Computed values

Task: estimate the rev-vdW-DF2 result for SiH3SiHSiH3 adsorbed on Si-terminated IrSi(011) (axes b < a < c) precovered with 5.1 F per nm² (1.57 nm² cell) (remark: a bond is so stretched that an adsorbate may be little more than its pieces; an adsorbed state may be short-lived).
Answer: shortest adsorbate-to-substrate Si–Ir bond distance 2.35 Å, shortest adsorbate-to-substrate H–Ir bond distance 1.62 Å, shortest Si_ads–Si_surf distance 2.93 Å, longest intra-adsorbate Si-H bond length 1.79 Å and longest Si–Si bond in the adsorbed species 2.37 Å